gas-phase ion-pair formation e⁻ + GeMe3(iPr) → GeMe3⁻ + iPr⁺ + e⁻
functional: ωB97M-V//ωB97X-D3(BJ)
remark: not checked against measurements
thermochemical reaction threshold ΔE(0 K): 9.16 eV

the gas-phase ion-pair formation e⁻ + 4-CF3C6H4NH2 → C7H5F3N⁺ (SMILES [NH]c1ccc(C(F)(F)F)cc1) + H⁻ + e⁻, parent molecule: 4-(trifluoromethyl)aniline
functional: PBE0-D3(BJ)//ωB97X-D3(BJ)
remark: not checked against measurements
thermochemical reaction threshold ΔE(0 K): 11.82 eV

gas-phase ion-pair formation e⁻ + tBuI → tBu⁺ + I⁻ + e⁻, parent molecule: tert-butyl iodide
functional: r²SCAN-D4//ωB97X-D3(BJ)
remark: not checked against measurements
thermochemical reaction threshold ΔE(0 K): 5.85 eV

the gas-phase dissociative ionization e⁻ + Ti(SH)2 → Ti(SH)⁺ + SH + 2 e⁻
functional: B2GP-PLYP-D3(BJ)//ωB97X-D3(BJ)
remark: not checked against measurements
thermochemical reaction threshold ΔE(0 K): 10.40 eV

polar dissociation of an isolated GeCl2I2 molecule to GeClI2⁺ and Cl⁻ by electron impact
functional: B2GP-PLYP-D3(BJ)//ωB97X-D3(BJ)
remark: not checked against measurements
thermochemical reaction threshold ΔE(0 K): 7.82 eV

electron-impact fragmentation of SnH3(OH) gas into the positive ion SnH3⁺ and the negative ion OH⁻
functional: PBE0-D3(BJ)//ωB97X-D3(BJ)
remark: not checked against measurements
thermochemical reaction threshold ΔE(0 K): 9.75 eV

gas-phase dissociative ionization e⁻ + tfac → CH3C(O)CHCCF3 + O⁺ + 2 e⁻, parent molecule: the neutral radical of the trifluoroacetylacetonato ligand
functional: r²SCAN-D4//ωB97X-D3(BJ)
remark: not checked against measurements
thermochemical reaction threshold ΔE(0 K): 19.18 eV

gas-phase dissociative ionization e⁻ + MgH(iPr) → Mg(iPr) + H⁺ + 2 e⁻
functional: r²SCAN-D4//ωB97X-D3(BJ)
remark: not checked against measurements
thermochemical reaction threshold ΔE(0 K): 16.35 eV

electron-attachment-induced fragmentation of vapor-phase LuCl3 into LuCl2⁻ and neutral Cl
functional: ωB97M-V//ωB97X-D3(BJ)
remark: not checked against measurements
thermochemical reaction threshold ΔE(0 K): 3.39 eV

the gas-phase dissociative electron attachment e⁻ + Se(vinyl) → Se⁻ + C2H3
functional: PBE0-D3(BJ)//ωB97X-D3(BJ)
remark: not checked against measurements
thermochemical reaction threshold ΔE(0 K): 1.28 eV

gas-phase dissociative electron attachment e⁻ + As(OMe) → As + OCH3⁻
functional: B2GP-PLYP-D3(BJ)//ωB97X-D3(BJ)
remark: not checked against measurements
thermochemical reaction threshold ΔE(0 K): 1.23 eV

formation of the I⁺/CrO2I⁻ ion pair in electron collisions with free CrO2I2 molecules
functional: PBE0-D3(BJ)//ωB97X-D3(BJ)
remark: not checked against measurements; the double hybrid and the other functionals disagree; includes a large, rough spin-orbit shift
thermochemical reaction threshold ΔE(0 K): 8.50 eV

gas-phase electron-impact dissociative ionization CClBrI2 + e⁻ → Br⁺ + CClI2 + 2e⁻
functional: r²SCAN-D4//ωB97X-D3(BJ)
thermochemical reaction threshold ΔE(0 K): 13.83 eV

gas-phase dissociative electron attachment e⁻ + iPr-fmd → (CH3)2CHNCNCH(CH3)2⁻ + H, parent molecule: the neutral radical of the N,N'-diisopropylformamidinato ligand
functional: B2GP-PLYP-D3(BJ)//ωB97X-D3(BJ)
remark: not checked against measurements
thermochemical reaction threshold ΔE(0 K): 1.71 eV

gas-phase electron-impact dissociative ionization CoHCl2 + e⁻ → Cl⁺ + CoHCl + 2e⁻
functional: r²SCAN-D4//ωB97X-D3(BJ)
remark: not checked against measurements
thermochemical reaction threshold ΔE(0 K): 16.31 eV

the gas-phase dissociative electron attachment e⁻ + ZrCl3(NSi2H6) → ZrCl3 + NSi2H6⁻
functional: ωB97M-V//ωB97X-D3(BJ)
remark: not checked against measurements
thermochemical reaction threshold ΔE(0 K): 1.62 eV